DFT results

surface reaction Ti(CH₃CH(CH₂)CH₃)Cl₃(ads) + H(ads) → TiCl₃(ads) + CH₃CH(CH₃)CH₃(ads) on aluminum-terminated Al₃Ti(110) by harmonic transition-state theory on RPBE//rev-vdW-DF2 -> log10 of the forward rate constant in s⁻¹ (200 °C, per site at unit coverages) 7.8, log10 of the forward rate constant in s⁻¹ (300 °C, per site at unit coverages) 8.8, log10 of the forward rate constant in s⁻¹ (400 °C, per site at unit coverages) 9.5, log10 of the backward rate constant in s⁻¹ (300 °C, per site at unit coverages) -0.3
the reaction SiN* → N* + Si* on Ni/Si-terminated NiSi(111) by harmonic transition-state theory on optB88-vdW//rev-vdW-DF2 (remark: the same calculation in rev-vdW-DF2 missed its lab check on barriers) -> log10 of the forward rate constant in s⁻¹ (200 °C) 4.3, log10 of the forward rate constant in s⁻¹ (300 °C) 5.8, log10 of the forward rate constant in s⁻¹ (400 °C) 6.9
elementary step CH₃NH* → CH₃* + NH* on CoSi(100) with mixed Co/Si termination by harmonic transition-state theory on rev-vdW-DF2 (remark: this method missed its lab check on barriers) -> log10 of the forward rate constant in s⁻¹ (200 °C) -5.2, log10 of the forward rate constant in s⁻¹ (300 °C) -1.9, log10 of the forward rate constant in s⁻¹ (400 °C) 0.4, log10 of the backward rate constant in s⁻¹ (300 °C, per site at unit coverages) -1.2
Mo(CO)(NO)(a) → Mo(NO)(a) + CO(a) on the molybdenum (111) surface by harmonic transition-state theory on optB88-vdW//rev-vdW-DF2 (remark: the same calculation in rev-vdW-DF2 missed its lab check on barriers) -> log10 of the forward rate constant in s⁻¹ (200 °C) 6.9, log10 of the forward rate constant in s⁻¹ (300 °C) 8.0, log10 of the forward rate constant in s⁻¹ (400 °C) 8.7, log10 of the backward rate constant in s⁻¹ (300 °C, per site at unit coverages) 9.7
AlH(CH₃)Cl(ads) → AlHCl(ads) + CH₃(ads) on γ-TiAl(110) with Al termination by harmonic transition-state theory on r²SCAN+rVV10//rev-vdW-DF2 (remark: the same calculation in rev-vdW-DF2 missed its lab check on barriers; the slab's lower magnetic state isn't used) -> log10 of the forward rate constant in s⁻¹ (200 °C) 7.2, log10 of the forward rate constant in s⁻¹ (300 °C) 8.1, log10 of the forward rate constant in s⁻¹ (400 °C) 8.8, log10 of the backward rate constant in s⁻¹ (300 °C, per site at unit coverages) 11.3, log10 of the reaction probability per collision from the gas (300 °C) 0.0
the reaction cyclo[C(CHCH2)CHCHCHCHCH]* + O* → cyclo[C(CHCH)CHCHCHCHCH]* + OH* on Ru(10-11) by harmonic transition-state theory on rev-vdW-DF2 (remark: this method missed its lab check on barriers) -> log10 of the forward rate constant in s⁻¹ (200 °C, per site at unit coverages) -0.6, log10 of the forward rate constant in s⁻¹ (300 °C, per site at unit coverages) 1.8, log10 of the forward rate constant in s⁻¹ (400 °C, per site at unit coverages) 3.5, log10 of the backward rate constant in s⁻¹ (300 °C, per site at unit coverages) 4.7
reaction Al(dmap)* → Al* + dmap* on Ni(111), dmap: 1-dimethylamino-2-propoxide by harmonic transition-state theory on RPBE//rev-vdW-DF2 (remark: DFT didn't follow the whole path) -> log10 of the forward rate constant in s⁻¹ (200 °C) -16.6, log10 of the forward rate constant in s⁻¹ (300 °C) -11.6, log10 of the forward rate constant in s⁻¹ (400 °C) -8.1, log10 of the backward rate constant in s⁻¹ (300 °C, per site at unit coverages) 7.7
the reaction NO* → N* + O* on Rh(111) by harmonic transition-state theory on optB88-vdW//rev-vdW-DF2 (remark: the same calculation in rev-vdW-DF2 missed its lab check on barriers) -> log10 of the forward rate constant in s⁻¹ (200 °C) -2.6, log10 of the forward rate constant in s⁻¹ (300 °C) 0.1, log10 of the forward rate constant in s⁻¹ (400 °C) 2.0, log10 of the backward rate constant in s⁻¹ (300 °C, per site at unit coverages) -8.1